DFT results

a-HfO2 (6.7 OH/nm²), reaction O-[C3H9Si]* + LaCp3 → O-La(C5H5)2* + [C3H9Si]C5H5 (LaCp3 = tris(cyclopentadienyl)lanthanum) at a full inhibitor layer of (dimethylamino)trimethylsilane (bound by SiMe3(NMe2) + H* → SiC3H9* + C2H7N; 2.5 per nm²), 1.19 nm² slab cell, gas phase at 10 Pa by transition-state theory on rev-vdW-DF2//r²SCAN+rVV10 (remark: not checked against measurements; one patch of a glass that a learned potential made; with estimated vibrations) => log10 k_fwd (k_fwd in s⁻¹, adsorbed reactant) at 250 °C -17.5
bare TiN(100), reaction SiMe2(C2H4CF3)(NMe2) → C7H15F3NSi* + H* (by C-H scission, with the H going to the surface's N; SiMe2(C2H4CF3)(NMe2) = (dimethylamino)dimethyl(3,3,3-trifluoropropyl)silane), 1.16 nm² cell, gas at 10 Pa by transition-state theory on optB88-vdW//r²SCAN+rVV10 (remark: r2SCAN+rVV10 missed its lab check on sticking probabilities; crowded by its periodic images; with estimated vibrations) => log10 k_fwd (k_fwd in s⁻¹, adsorbed reactant) at 250 °C 2.6
clean W(110), reaction Hf(NMe2)4 → C8H23HfN4* + H* (by C-H scission; Hf(NMe2)4 = tetrakis(dimethylamido)hafnium) at a full inhibitor layer of (dimethylamino)dimethyl(octyl)silane (bound by SiMe2(nOct)(NMe2) → SiC11H26N* + CH3*; 1.3 per nm²), less one molecule per cell,, surface cell area 1.48 nm² by r²SCAN+rVV10 => q_Bader of the reacting C atom at the transition state 0.22 e, q_Bader of the reacting H atom at the transition state -0.20 e
a-SiO2 (4.1 OH/nm²), reaction [C8H17O3P]H* + Hf(NMe2)4 → [C8H17O3P]Hf(NMe2)3* + HNMe2 (Hf(NMe2)4 = tetrakis(dimethylamido)hafnium) at a full inhibitor layer of octylphosphonic acid (bound by OctPO3H2 + OH* → PC8H18O3* + H2O; 4.1 per nm²), 1.45 nm² slab cell, gas phase at 10 Pa by transition-state theory on HSE06-D3(BJ)//r²SCAN+rVV10 (remark: not checked against measurements; a product has no bond to the surface, and might desorb; one patch of a glass that a learned potential made; the slab has a lower form; with estimated vibrations) => log10 kr (reverse reaction, kr in s⁻¹) at 250 °C 12.1
bare Ru(0001), reaction Hf(OtBu)4 → C16H35HfO4* + H* (by C-H scission; Hf(OtBu)4 = tetrakis(tert-butoxo)hafnium) at a full inhibitor layer of (dimethylamino)trimethylsilane (bound by SiMe3(NMe2) → SiC5H14N* + ½ H2; 1.9 per nm²), 1.57 nm² cell, gas at 10 Pa by transition-state theory on optB88-vdW//r²SCAN+rVV10 (remark: not checked against measurements; an unconfirmed saddle; the inhibitors move aside, over an unknown barrier; with estimated vibrations) => Arrhenius activation energy Ea with the adsorbed state as initial state, T = 250 °C 1.02 eV, log10 k_fwd (k_fwd in s⁻¹, adsorbed reactant) at 250 °C 1.5